Simulation summary

rhombohedral CsClF<sub>6</sub> (space group R-3, #148) by DFT-r2SCAN → theoretical minimum direct energy gap 3.699 eV